First-principles data

Within PBE, V4Ru11Ge5 in R-3m is found to have a magnetic moment per atom of 0.08 Bohr magnetons per atom.
Within SCAN, CoAg3 in #25 (+3% uniaxial strain along [100]) is found to have a magnetic moment per atom of 0.47 Bohr magnetons per atom.
Within PBE, NiPt in R-3m is found to have a magnetic moment per atom of 0.49 Bohr magnetons per atom. Experiment gives NiPt (disordered, Fm-3m) a saturation moment per atom of 0.25 μB (disordered, vibrating sample magnetometer).
Within LDA (VWN), Co2Pd in #164 (-1% biaxial strain in the (0001) plane) is found to have a magnetic moment per atom of 1.21 Bohr magnetons per atom.
Within rSCAN, HfCrNO in R3m is found to have a magnetic moment per atom of 0.25 Bohr magnetons per atom.
Within r²SCAN, FeRu3PtNi3 in P-4m2 is found to have a magnetic moment per atom of 0.45 Bohr magnetons per atom.
CsTiOSe in #25 was studied in LDA, where its magnetic moment per atom equals 0.20 Bohr magnetons per atom.
Within r²SCAN, VNbO4 in Cmmm is found to have a magnetic moment per atom of 0.32 Bohr magnetons per atom.
Within LDA, NaY2FeO6 in #148 (+3% uniaxial strain along [0001], other dimensions held) is found to have a magnetic moment per atom of 0.30 Bohr magnetons per atom.
Within revPBE, Mn2FeNi in #99 (remark: doubtful) is found to have a magnetic moment per atom of 0.56 Bohr magnetons per atom.
Within r²SCAN+rVV10, Th2MnN3 in #12 is found to have a magnetic moment per atom of 0.00 Bohr magnetons per atom.
TiNb3Co8 in #115 was studied in PBE, where its magnetic moment per atom equals 0.17 Bohr magnetons per atom.
Within LDA, Mn2Co4GeSb in #166 (-3% biaxial strain in the (0001) plane) is found to have a magnetic moment per atom of 1.18 Bohr magnetons per atom.
Within LDA+U, CuTlF4 in Cmmm (at 1 GPa) is found to have a magnetic moment per atom of 0.13 Bohr magnetons per atom.
Within PBE, Sr2MnFeO6 in #225 is found to have a magnetic moment per atom of 0.70 Bohr magnetons per atom.
Within PBE, VCoSn in #190 is found to have a magnetic moment per atom of 0.01 Bohr magnetons per atom.
Within PBE, V3Mn3Pb2 in Pm (on the lattice of V3Mn3Sn2) (remark: doubtful) is found to have a magnetic moment per atom of 0.45 Bohr magnetons per atom.
Within PBE, Hf2ZrMoO8 in Amm2 is found to have a magnetic moment per atom of 0.17 Bohr magnetons per atom.
Within PBEsol, Mn2CoNi in #47 (+2.25% biaxial strain in the (100) plane, other dimensions held) is found to have a magnetic moment per atom of 0.28 Bohr magnetons per atom.
Within PBE, Hg2Re2O7 in Fd-3m is found to have a magnetic moment per atom of 0.11 Bohr magnetons per atom.
Within PBEsol, WCo2Al in Fm-3m (spins ferromagnetic) is found to have a magnetic moment per atom of 0.46 Bohr magnetons per atom.
KCo2SnF9 in #15 was studied in r²SCAN, where its magnetic moment per atom equals 0.00 Bohr magnetons per atom.
Within LDA, Mo2PTe2 in #166 is found to have a magnetic moment per atom of 0.00 Bohr magnetons per atom.
manganese disulfide (MnS2) in #227 was studied in PBE, where its magnetic moment per atom equals 0.96 Bohr magnetons per atom.